DFT-PBEsol predicts that orthorhombic Cs2MgGe (Cmcm, No. 63) has a bulk elastic modulus of 12 GPa.